DFT results

r²SCAN+rVV10 gives Sn4BiSb [No. 47] a hyperbolic bandwidth of 0.00 eV and an interband ε2 averaged over 800–2500 nm of 48.
r²SCAN+rVV10 predicts that Ba2BiS3 [No. 71] has an E_f of -1.71 eV per atom.
DFT (r2SCAN) predicts that La2Au12Si7 [No. 147] has a Si 3p orbital occupancy per atom of 3.0 and a DOS-weighted average of E − EF over occupied Si 3p states of -4.19 eV.
r²SCAN+SOC gives CBrF3 [No. 14] a valence-band spin splitting of 0.00 meV, a valence-band linear Rashba/Dresselhaus spin-splitting coefficient of 0.00 eV Å, a CB spin splitting of 0.00 meV and a spin-splitting strength α in the conduction band of 0.00 eV Å.
DFT (r2SCAN) predicts that FeCo3Al2 [No. 123] has a Fermi-level DOS projected onto Fe 3d orbitals (per eV per Fe atom) of 0.084, a Fermi-level DOS projected onto Co 3d orbitals (per eV per Co atom) of 0.23 and a Fermi-level DOS projected onto Al 3p orbitals (per eV per Al atom) of 0.10.
r²SCAN+SOC predicts that K2BaCdBr6 [No. 146] has a valence-band spin splitting of 14 meV, a valence-band linear Rashba/Dresselhaus spin-splitting coefficient of 0.13 eV Å and a CB spin splitting of 0.00 meV.
r²SCAN+rVV10 gives Bi2SeSI2 [No. 6] a centre of gravity of the occupied S 3p states with respect to the top of the valence band of -2.04 eV, an I 5p orbital occupancy per atom of 5.3 and a centre of gravity of the occupied I 5p states with respect to the top of the valence band of -1.72 eV.
r²SCAN+rVV10 predicts that K3NaSe4 [Immm] has a shortest Se–Se bond length of 2.40 Å, a first-neighbor distance r(Na–Se) of 2.84 Å and a first-neighbor distance r(K–Se) of 3.30 Å.
DFT (r2SCAN) predicts that Ca2AgAu3Sn4 [P-4m2] has a hyperbolic bandwidth of 0.00 eV and an interband ε2 averaged over 800–2500 nm of 27.
DFT (r2SCAN) gives MgPt9In2 [No. 123] a mean Bader effective charge QB of Mg of 1.66 e, a mean Bader effective charge QB of Pt of -0.44 e and a mean Bader effective charge QB of In of 1.15 e.
DFT (r2SCAN) gives La2ReO5 [I4/m] an effective mass of electrons of 4.40 m0.
DFT (r2SCAN) gives Sr2Ni5Zn5 [No. 47] a shear modulus μ of 49.1 GPa, a Young modulus of 126 GPa, a Poisson's ratio of 0.28, a crystal density of 6.99 g/cm³, a bulk modulus of 96.1 GPa and a universal elastic anisotropy (AU) of 0.14.